DFT results

r²SCAN run on ordinary Si–Si bond with additional F in the vicinity of the interface of SiO₂ with (001) silicon (model 2), at a depth of 1.9 Å in the Si from interface 1 (remark: one site in one model; not checked against measurements) finished: binding energy (positive if bound) relative to interstitial F 7.2 Å into the Si (Fermi level at the VBM of Si) = 1.58 eV, binding energy (positive if bound) relative to interstitial F 7.2 Å into the Si (Fermi level at mid-gap of Si) = 1.58 eV